Simulation summary

r²SCAN+U run on Ce₂PuO₄Se in P4/mmm finished: electron effective mass for density of states calculations = 13 mₑ, Nc at 300 K = 1.2e+21 cm⁻³, energy offset of the next same-spin conduction band = 0.00 eV, effective hole mass = 6.5 mₑ, effective hole mass for density of states calculations = 8.8 mₑ, effective density of states in the valence band at 300 K = 6.6e+20 cm⁻³
r²SCAN+rVV10 run on K3ZrS3 in C2/m finished: electron effective mass for density of states calculations = 0.89 mₑ, Nc at 300 K = 2.1e+19 cm⁻³, energy offset of the second conduction band from the first = 0.35 eV, effective hole mass = 1.6 mₑ, effective hole mass for density of states calculations = 3.5 mₑ, effective density of states in the valence band at 300 K = 1.7e+20 cm⁻³
r²SCAN+rVV10 run on Rb₂KAuO₂ in Pnnm finished: electron effective mass for density of states calculations = 1.7 mₑ, Nc at 300 K = 5.5e+19 cm⁻³, energy offset of the second conduction band from the first = 0.06 eV, effective hole mass = 15 mₑ, effective hole mass for density of states calculations = 23 mₑ, effective density of states in the valence band at 300 K = 2.8e+21 cm⁻³
r²SCAN+U run on Bi₂NiAlO₆ in R3 finished: electron effective mass for density of states calculations = 5.2 mₑ, Nc at 300 K = 2.9e+20 cm⁻³, energy offset of the next same-spin conduction band = 3.27 eV, effective hole mass = 3.7 mₑ, effective hole mass for density of states calculations = 6.8 mₑ, effective density of states in the valence band at 300 K = 4.4e+20 cm⁻³